[r2SCAN meta-GGA] ScSbS (P4/nmm), uniaxially strained by +1.5% along [001]: average lateral strain = -0.209 %
[r2SCAN meta-GGA] V4N (Pm-3m) (remark: without LO-TO splitting): top zone-centre optical mode = 709 cm⁻¹
[SG4] CuYGeS3 (P21/m): atomic volume = 19.8 Å³/atom
[r2SCAN meta-GGA] Pu2O3 (P-3m1), +3.6% uniaxial strain along [11-20], other dimensions held: total magnetic moment per atom = 2.00 Bohr magnetons per atom
[r2SCAN+D3(BJ)] 4Hb-tantalum disulphide, +1% isotropic strain within the (0001) plane: length of lattice vector a = 3.375 Å, lattice parameter c = 23.71 Å, density ρ = 6.958 g/cc, nearest-neighbor distance averaged over all atoms = 2.473 Å, smallest first-neighbour distance of sulfur = 2.467 Å, largest S–ligand distance in the first coordination shell = 2.479 Å [observed: unstrained TaS2 (4Hb, P63/mmc): a = 3.332, c = 23.62 Å; unstrained TaS2 (phase not stated): density = 6.86 g/cm³]
[BEEF-vdW] H2Zn2O3 (P-3m1): isotropic shear modulus μ (Hill approximation) = 19.97 GPa, Hill Young's modulus E_H = 51.42 GPa, elastic stiffness coefficient c11 = 143.3 GPa, elastic stiffness coefficient c12 = 75.06 GPa, elastic stiffness coefficient c13 = 8.13 GPa
[GGA-PBEsol] BiSnAg2In (C2/m) (remark: without LO-TO splitting): top zone-centre optical mode = 161 cm⁻¹
[GGA-PBEsol] Cu2Au3 (P-3m1), uniaxially strained by +1.2% along [11-20]: atomic volume = 15.9 Å³/atom
[v2-sregTM] Ni6ZnSn (P-6m2): near-Fermi-level density of states (DOS, window half-width ≈ 0.2 eV) = 0.924 states/eV per atom, spin polarisation near the Fermi level = -59.51 %, max. atomic spin moment m_s = 0.265 μB
[PBEsol+SOC] Mn2GeBr6 (P-31m), P-31m order with 67% unlike pairs: max. atomic spin moment m_s = 4.397 μB, max. abs. orbital moment on a single atom = 0.012 μB
[SOGGA] NaKRbAs (P63mc) (remark: without LO-TO splitting): top zone-centre optical mode = 162 cm⁻¹
[SevenNet-l3i5 (machine-learned potential)] rock-salt yttrium(III) nitride, shear strain of +1.12% between the [001] and [110] directions: elastic strain energy = 0.651 meV/atom, τ = 1.253 GPa
[vdW-DF3-opt1] Al5Ti4Ir (P4/mmm): near-Fermi-level density of states (DOS, window half-width ≈ 0.2 eV) = 0.808 states/eV per atom
[GGA-PBEsol] HgCd2Mg3Te6 (Cm), uniaxially strained by -3% along [100]: atomic volume = 33.6 Å³/atom
[SCAN] BiNiO3 (R-3c) (remark: doubtful: it includes the strain energy of another functional's geometry): formation enthalpy = -1.12 eV atom⁻¹
[r2SCAN meta-GGA] CsCl-type neptunium monoselenide: total magnetic moment per atom = 2.49 Bohr magnetons per atom